DFT results

Crystal; System; Functional; Remark; Result
reaction Al(hfac)(CH3)* → Al(CH3)* + hfac* on Al-terminated θ-CuAl2(001); hfac: hexafluoroacetylacetonate; harmonic transition-state theory on r²SCAN+rVV10//rev-vdW-DF2; "the same calculation in rev-vdW-DF2 missed its lab check on barriers; the saddle has no imaginary mode on a rigid slab; the barrier may be too low, as DFT didn't follow the whole path"; "log10 of the forward rate constant in s⁻¹ (200 °C) -3.0; log10 of the forward rate constant in s⁻¹ (300 °C) -0.1; log10 of the forward rate constant in s⁻¹ (400 °C) 1.9"
the reaction CH2NH* → CH2N* + H* on Mo(321); -; harmonic transition-state theory on RPBE//rev-vdW-DF2; -; "log10 of the forward rate constant in s⁻¹ (200 °C) 2.4; log10 of the forward rate constant in s⁻¹ (300 °C) 4.3; log10 of the forward rate constant in s⁻¹ (400 °C) 5.6; log10 of the backward rate constant in s⁻¹ (300 °C, per site at unit coverages) -2.7; log10 of the reaction probability per collision from the gas (300 °C) 0.0"
BN(C(CH3)(NCH3))(CH3)* → Me-amd* + B* on Rh(111); Me-amd: N,N'-dimethylacetamidinate; harmonic transition-state theory on rev-vdW-DF2; this method missed its lab check on barriers; "log10 of the forward rate constant in s⁻¹ (200 °C) -2.3; log10 of the forward rate constant in s⁻¹ (300 °C) 0.3; log10 of the forward rate constant in s⁻¹ (400 °C) 2.2; log10 of the backward rate constant in s⁻¹ (300 °C, per site at unit coverages) 8.6"
the reaction NH2N* → NH2* + N* on Ir(111); -; harmonic transition-state theory on optB88-vdW//rev-vdW-DF2; the same calculation in rev-vdW-DF2 missed its lab check on barriers; "log10 of the forward rate constant in s⁻¹ (200 °C) 7.3; log10 of the forward rate constant in s⁻¹ (300 °C) 8.3; log10 of the forward rate constant in s⁻¹ (400 °C) 9.0; log10 of the backward rate constant in s⁻¹ (300 °C, per site at unit coverages) -0.1"
loss of one H atom from adsorbed CH2OH to the Ru(10-15) surface, leaving CHOH* and H*; -; harmonic transition-state theory on RPBE//rev-vdW-DF2; -; "log10 of the forward rate constant in s⁻¹ (200 °C) 10.6; log10 of the forward rate constant in s⁻¹ (300 °C) 11.1; log10 of the forward rate constant in s⁻¹ (400 °C) 11.5; log10 of the backward rate constant in s⁻¹ (300 °C, per site at unit coverages) 8.0"
loss of one H atom from adsorbed CH3CHO to the Cu(111) surface, leaving CH2CHO* and H*; -; harmonic transition-state theory on RPBE//rev-vdW-DF2; the reactant is unbound in this method, so this means little; "log10 of the forward rate constant in s⁻¹ (200 °C) -2.5; log10 of the forward rate constant in s⁻¹ (300 °C) -0.1; log10 of the forward rate constant in s⁻¹ (400 °C) 1.7"
dissociation of adsorbed CH into adsorbed C and H atoms on the Al/Co-terminated CoAl(110) surface; -; harmonic transition-state theory on r²SCAN+rVV10//rev-vdW-DF2; "the same calculation in rev-vdW-DF2 missed its lab check on barriers; the slab's lower magnetic state isn't used"; "log10 of the forward rate constant in s⁻¹ (200 °C) 4.9; log10 of the forward rate constant in s⁻¹ (300 °C) 6.3; log10 of the forward rate constant in s⁻¹ (400 °C) 7.3"
F atom transfer from adsorbed SiF2I2 to the Si-terminated (112) surface of tetragonal WSi2, leaving SiFI2*; -; harmonic transition-state theory on optB88-vdW//rev-vdW-DF2; "the same calculation in rev-vdW-DF2 missed its lab check on barriers; a lower path, on which other bonds change too, may exist"; "log10 of the forward rate constant in s⁻¹ (200 °C) 5.0; log10 of the forward rate constant in s⁻¹ (300 °C) 6.4; log10 of the forward rate constant in s⁻¹ (400 °C) 7.4; log10 of the reaction probability per collision from the gas (300 °C) -5.3"
elementary step Al(N(CH3)2)2(Me-amd)* → Al(N(CH3)2)(Me-amd)* + N(CH3)2* over IrAl(110) with mixed Al/Ir termination; Me-amd: N,N'-dimethylacetamidinate; harmonic transition-state theory on optB88-vdW//rev-vdW-DF2; the same calculation in rev-vdW-DF2 missed its lab check on barriers; "log10 of the forward rate constant in s⁻¹ (200 °C) 5.0; log10 of the forward rate constant in s⁻¹ (300 °C) 6.8; log10 of the forward rate constant in s⁻¹ (400 °C) 8.1; log10 of the backward rate constant in s⁻¹ (300 °C, per site at unit coverages) 2.6; log10 of the reaction probability per collision from the gas (300 °C) 0.0"
SiI2N(C(CH3)(NCH3))(CH3)* → SiIN(C(CH3)(NCH3))(CH3)* + I* on the Si-terminated CoSi2(111) surface; -; harmonic transition-state theory on RPBE//rev-vdW-DF2; -; "log10 of the forward rate constant in s⁻¹ (200 °C) 10.4; log10 of the forward rate constant in s⁻¹ (300 °C) 10.8; log10 of the forward rate constant in s⁻¹ (400 °C) 11.0; log10 of the backward rate constant in s⁻¹ (300 °C, per site at unit coverages) 5.6"
the reaction Ni(CO)4* → Ni(CO)3* + CO* on Al/Ni-terminated NiAl(110); -; harmonic transition-state theory on rev-vdW-DF2; this method missed its lab check on barriers; "log10 of the forward rate constant in s⁻¹ (200 °C) 10.5; log10 of the forward rate constant in s⁻¹ (300 °C) 10.8; log10 of the forward rate constant in s⁻¹ (400 °C) 11.1; log10 of the backward rate constant in s⁻¹ (300 °C, per site at unit coverages) -2.8; log10 of the reaction probability per collision from the gas (300 °C) -1.7"
surface reaction SiI2CH2CHCH2* → SiICH2CHCH2* + I* on the Si-terminated MnP-type RhSi(011) surface (axes b < a < c); -; harmonic transition-state theory on RPBE//rev-vdW-DF2; no saddle, as the path falls straight to the products; "log10 of the forward rate constant in s⁻¹ (200 °C) 10.1; log10 of the forward rate constant in s⁻¹ (300 °C) 10.6; log10 of the forward rate constant in s⁻¹ (400 °C) 10.9; log10 of the backward rate constant in s⁻¹ (300 °C, per site at unit coverages) 8.1"
the reaction TaI* → Ta* + I* on N-terminated ε-TaN(10-11); -; harmonic transition-state theory on r²SCAN+rVV10//rev-vdW-DF2; the same calculation in rev-vdW-DF2 missed its lab check on barriers; "log10 of the forward rate constant in s⁻¹ (200 °C) 7.9; log10 of the forward rate constant in s⁻¹ (300 °C) 8.7; log10 of the forward rate constant in s⁻¹ (400 °C) 9.2; log10 of the backward rate constant in s⁻¹ (300 °C, per site at unit coverages) 11.4"
Br loss from SiHBr3* to give SiHBr2* and Br* on Si-terminated C49-TiSi2(021) (a axis shortest, b axis longest); -; harmonic transition-state theory on r²SCAN+rVV10//rev-vdW-DF2; "the same calculation in rev-vdW-DF2 missed its lab check on barriers; the saddle is mainly another motion than the bond's breaking; further bonds break past the saddle"; "log10 of the forward rate constant in s⁻¹ (200 °C) 10.6; log10 of the forward rate constant in s⁻¹ (300 °C) 10.9; log10 of the forward rate constant in s⁻¹ (400 °C) 11.1; log10 of the backward rate constant in s⁻¹ (300 °C, per site at unit coverages) -2.4; log10 of the reaction probability per collision from the gas (300 °C) -2.6"
reaction Ti(N(CH3)2)4* → Ti(CH3NCH2)(N(CH3)2)3* + H* on Si-terminated TiSi(210) (axes b < c < a); -; harmonic transition-state theory on optB88-vdW//rev-vdW-DF2; the same calculation in rev-vdW-DF2 missed its lab check on barriers; "log10 of the forward rate constant in s⁻¹ (200 °C) 6.1; log10 of the forward rate constant in s⁻¹ (300 °C) 7.3; log10 of the forward rate constant in s⁻¹ (400 °C) 8.1; log10 of the backward rate constant in s⁻¹ (300 °C, per site at unit coverages) 9.7; log10 of the reaction probability per collision from the gas (300 °C) 0.0"
surface decomposition of SiCl2* to SiCl* + Cl* on the Si termination of TaSi2(10-12); -; harmonic transition-state theory on RPBE//rev-vdW-DF2; the saddle is mainly another motion than the bond's breaking; "log10 of the forward rate constant in s⁻¹ (200 °C) 9.0; log10 of the forward rate constant in s⁻¹ (300 °C) 9.5; log10 of the forward rate constant in s⁻¹ (400 °C) 9.9; log10 of the backward rate constant in s⁻¹ (300 °C, per site at unit coverages) 5.4; log10 of the reaction probability per collision from the gas (300 °C) 0.0"
reaction Sc(Cp)* + H* → Sc* + CpH* on Al/Sc-terminated Al3Sc(111); -; harmonic transition-state theory on RPBE//rev-vdW-DF2; "the saddle is only one stage's, and another may be higher; DFT didn't follow the whole path"; "log10 of the forward rate constant in s⁻¹ (200 °C, per site at unit coverages) -21.8; log10 of the forward rate constant in s⁻¹ (300 °C, per site at unit coverages) -15.9; log10 of the forward rate constant in s⁻¹ (400 °C, per site at unit coverages) -11.8; log10 of the backward rate constant in s⁻¹ (300 °C, per site at unit coverages) 7.0"
surface reaction Al(N(CH3)2)2Br(ads) → Al(N(CH3)2)Br(ads) + N(CH3)2(ads) on Al3Ti(110) with Al termination; -; harmonic transition-state theory on optB88-vdW//rev-vdW-DF2; the same calculation in rev-vdW-DF2 missed its lab check on barriers; "log10 of the forward rate constant in s⁻¹ (200 °C) 4.4; log10 of the forward rate constant in s⁻¹ (300 °C) 5.9; log10 of the forward rate constant in s⁻¹ (400 °C) 7.0; log10 of the backward rate constant in s⁻¹ (300 °C, per site at unit coverages) 5.4; log10 of the reaction probability per collision from the gas (300 °C) 0.0"
the reaction CHOH* → CH* + OH* on Ru/Si-terminated CsCl-type RuSi(110); -; harmonic transition-state theory on optB88-vdW//rev-vdW-DF2; the same calculation in rev-vdW-DF2 missed its lab check on barriers; "log10 of the forward rate constant in s⁻¹ (200 °C) 5.3; log10 of the forward rate constant in s⁻¹ (300 °C) 6.5; log10 of the forward rate constant in s⁻¹ (400 °C) 7.4; log10 of the backward rate constant in s⁻¹ (300 °C, per site at unit coverages) 0.1"
elementary step CH3CCHCCH2* → CH3CCH* + CH2C* on RhAl(110) with mixed Al/Rh termination; -; harmonic transition-state theory on optB88-vdW//rev-vdW-DF2; "the same calculation in rev-vdW-DF2 missed its lab check on barriers; the barrier may be too low, as DFT didn't follow the whole path"; "log10 of the forward rate constant in s⁻¹ (200 °C) 0.4; log10 of the forward rate constant in s⁻¹ (300 °C) 2.8; log10 of the forward rate constant in s⁻¹ (400 °C) 4.4; log10 of the backward rate constant in s⁻¹ (300 °C, per site at unit coverages) 3.9"